{"compound": "LaCo2B2", "space_group": "I4/mmm, tetragonal", "system": "on the lattice of LaTi2B2", "method": "r2SCAN", "mean nearest-neighbour distance [Å]": 2.348, "⟨dNN⟩ (Co site, 4-fold coordination) [Å]": 2.083}
{"compound": "TiNiZn5", "space_group": "P4/mmm", "system": "+2.4% biaxial strain in the (001) plane", "method": "WC", "density of electronic states g(E) within roughly 0.2 eV on either side of the Fermi level [states/eV per atom]": 0.400}
{"compound": "Cs2LiCrH6", "space_group": "P-3m1, trigonal", "system": "spins ferromagnetic", "method": "LDA", "enthalpy of formation [eV per atom]": -0.32}
{"compound": "In4PAsBiSb", "space_group": "Pm, monoclinic", "method": "r2SCAN", "cell volume per atom [Å3/atom]": 31.8}